First-principles data

* CuBr(110) slab, reaction Cu* + Br* + HCl(g) → Cu vacancy + CuCl(g) + HBr(g) at a top Cu atom (originally bonded to 3 Br), 1.78 nm² surface cell: HSE06-D3(BJ)//r²SCAN+rVV10 (remark: r2SCAN+rVV10 missed its lab check on which materials etch; the whole slab distorted, so it may not be the real surface) overall energy of reaction per atom etched 3.41 eV
* α-AlF3(01-12) at its sixfold site, reaction Al* + 3 F* + 3 Hacac(g) → Al vacancy + Al(acac)3(g) + 3 HF(g) at a top Al atom (originally bonded to 6 F), 1.92 nm² cell: ωB97M-V//r²SCAN+rVV10 (remark: r2SCAN+rVV10 missed its lab check on which materials etch) overall energy of reaction per atom etched 4.18 eV